Simulation summary

- BiNbO₅ in P2₁/c: r2SCAN+rVV10 volume 12.6 Å3/atom